* the reaction CHC* + O* → C2* + OH* on Ru(10-15): rev-vdW-DF2 (remark: a lower path, on which other bonds change too, may exist) d(C–H) at the transition state for the bond being cleaved 1.38 Å, length of the forming H-O bond in the transition state 1.31 Å, imaginary frequency of the transition state (magnitude, rigid slab) 1649 cm^-1, net Bader charge on the adsorbate in the activated complex -1.45 e, zero-point energy correction to the forward activation energy -0.12 eV
* CH2CHCO* → CH2CCO* + H* on Rh(111): rev-vdW-DF2 d(C–H) at the transition state for the bond being cleaved 1.56 Å, imaginary frequency of the transition state (magnitude, rigid slab) 806 cm^-1, net Bader charge on the adsorbate in the activated complex -0.25 e, zero-point energy correction to the forward activation energy -0.15 eV
* the reaction CH2CH2CH2C* → CHCH2CH2C* + H* on Ir(211): rev-vdW-DF2 d(C–H) at the transition state for the bond being cleaved 1.53 Å, imaginary frequency of the transition state (magnitude, rigid slab) 761 cm^-1, net Bader charge on the adsorbate in the activated complex -0.37 e, zero-point energy correction to the forward activation energy -0.10 eV
* CH3CH* → CH2CH* + H* on Mo(110): rev-vdW-DF2 d(C–H) at the transition state for the bond being cleaved 1.54 Å, imaginary frequency of the transition state (magnitude, rigid slab) 915 cm^-1, net Bader charge on the adsorbate in the activated complex -0.91 e, zero-point energy correction to the forward activation energy -0.11 eV